Calculated properties

| formula | case | theory | remark | energy of the transition state with respect to the separated reactants [eV] | activation barrier from the adsorbed state [eV] | shift of the transition-state energy by the inhibitor, inhibited less uninhibited surface, each at its best site [eV] | reaction energy with the products still adsorbed, referenced to the separated reactants [eV] | net reaction energy with reactants and products at infinite separation [eV] |
|---|---|---|---|---|---|---|---|---|
| a-SiO2 (4.1 OH/nm²) | reaction O-H* + HfCl4 → O-HfCl3* + HCl at a full inhibitor layer of (dimethylamino)dimethyl(octyl)silane (bound by SiMe2(nOct)(NMe2) + H* → SiC10H23* + C2H7N; 2.8 per nm²), simulation cell cross-section 1.45 nm² | rev-vdW-DF2//r²SCAN+rVV10 | not checked against measurements; one patch of a glass that a learned potential made; the slab has a lower form | 1.93 | 2.50 | 2.40 | 1.84 | 1.28 |